According to M06-2X, CdHgMgSe3 in Cm, No. 8 has a computed bandgap of 3.8 eV.
At the vdW-DF-cx level, Cu2GaAlO4 in P-6m2 shows a cell volume per atom of 10 A^3/atom.
According to rSCAN, Al2CdTe4 in I422, No. 97 (remark: doubtful: it includes the strain energy of another functional's geometry) has a ΔEf of -0.4 eV atom⁻¹.
According to vdW-DF2, BaLaCuS2Se in Cmcm has a ΔEf of -1.9 eV atom⁻¹.
According to vdW-DF2, F8MgSb2 in C2/m, No. 12 has a ΔEf of -2.9 eV atom⁻¹.
At the M06-HF level, Cd2Pb4S3Se3 in C2/m, No. 12 (under uniaxial strain of +1.5% in the [010] direction) shows a computed lowest direct bandgap of 5.838 eV.
At the MACE-MPA-0 (machine-learned potential) level, CdGeTeO6 in P312 shows a bulk modulus of 116 GPa.
At the HSE06 level, BaRh3B2 in P6/mmm shows a cell volume per atom of 14 A^3/atom.
At the PBEsol level, GaInNSb in P2_1/m, No. 11 shows a ΔEf of 0.1 eV atom⁻¹.
According to PBEsol, PtRh in I4_1/amd, No. 141 (remark: without LO-TO splitting) has a maximum zone-center phonon frequency (no LO-TO splitting) of 222 cm-1.
At the r2SCAN0 level, Al6As5Sb in Cm, No. 8 shows a cell volume per atom of 24 A^3/atom.
At the r2SCAN level, Ag4InSr in F-43m, No. 216 shows a cell volume per atom of 21 A^3/atom.
At the r2SCAN level, Mg4CuAg2 in R-3m shows a ΔEf of -0.1 eV atom⁻¹.
According to r2SCAN, C2CrMoTaV in P4mm, No. 99 has a near-Fermi-level density of states (DOS, window half-width ≈ 0.2 eV) of 0.500 states/eV per atom.
At the r2SCAN+D3(BJ) level, S (sulphur) in Cmcm, No. 63 shows a mass density of 2.230 g/cm^3, an average nearest-neighbor distance of 1.881 angstrom, a unit cell dimension a of 9.512 angstrom, a b of 5.196 angstrom, a unit cell dimension c of 3.864 angstrom and a mean first-shell distance at the S site of 1.881 angstrom. As measured, S (S8 molecular solid, Fddd) has a density of 2.07 g/cm³ (298 K).
According to optB88-vdW, Cd3Se5TeZn3 in P3m1, No. 156 (remark: doubtful: it includes the strain energy of another functional's geometry) has a ΔEf of -0.6 eV atom⁻¹.
According to HSE06, Ni2Pd7 in Fmmm, No. 69 has a cell volume per atom of 14 A^3/atom.
At the PBEsol level, Au2SbSi in R3m, No. 160 shows a lowest zone-center optical phonon frequency (negative if imaginary) of 57.85 cm-1, a phonon-limited in-plane resistivity ρab at 300 K of 27.80 micro-ohm cm, a phonon-limited resistivity along the c axis at 300 K of 33.11 micro-ohm cm, a dimensionless electron–phonon coupling λel-ph of 1.173 and an electronic mean free path at T = 300 K of 3.524 nm.
At the LDA level, V7Ir in I4/mmm shows a computed bandgap of 0.0 eV.
At the SevenNet-l3i5 (machine-learned potential) level, Sc2FeCuCo4C2 in I4/mmm shows a lowest zone-center optical phonon frequency (negative if imaginary) of -117.6 cm-1.
At the r2SCAN+D3(BJ) level, CaZnOS (calcium zinc oxysulfide) in P6_3mc, No. 186 shows a lowest zone-center optical phonon frequency (negative if imaginary) of 73.34 cm-1, a mean clamped-ion dielectric constant of 4.453, an isotropically averaged refractive index n(λ → ∞) of 2.110 and an optical birefringence (extraordinary minus ordinary) of -0.146.
At the PBEsol level, AgGa2Pt2 in P-3m1, No. 164 (remark: without LO-TO splitting) shows a maximum zone-center phonon frequency (no LO-TO splitting) of 212 cm-1.
According to BEEF-vdW, Al4BiNP2 in P-4m2, No. 115 has a ΔEf of -0.3 eV atom⁻¹.
At the LAK level, CSbZr2 in P6_3/mmc, No. 194 shows a cell volume per atom of 19 A^3/atom.